Simulation summary

Crystal, Space group, Method, Electronic DOS in a window of about ±0.4 eV centered on the Fermi energy [states/eV per atom], G_VRH [GPa], Polycrystalline Young's modulus (Hill) [GPa], Hill-averaged Poisson ratio, Longitudinal acoustic velocity (polycrystalline average) [km s⁻¹], "Speed of sound (shear waves, polycrystal) [km s⁻¹]"
IrCu, Fddd, r2SCAN meta-GGA, 0.880, 91.72, 246.4, 0.343, 4.846, 2.368